Calculated properties

compound  system  method  remark  binding energy E_b of the zinc 2p3/2 level with respect to the vacuum level of the surface without adsorbates (calibrated to one measured line) [eV]
hydroxyl-terminated wurtzite ZnO(0001) with bridging OH at a surface density of 5.6 nm⁻²  surface Zn atom (bonded to 3 O; 1.5 Å below the adsorbate-free surface's top heavy atom) beside intact adsorbed MoF6, surface coverage 0.92 nm⁻²  PBEsol ΔSCF on r²SCAN+rVV10 geometries  its lab check passed, but had no case like this; the slab has an unscreened polarization field; partly dissociated, with a bond stretched by over 18%; the slab's own field lowers the top's lines by roughly 0.2 eV against the substrate's; its calibration, in a metal, may not carry over; a bond of the surface opens  1025.03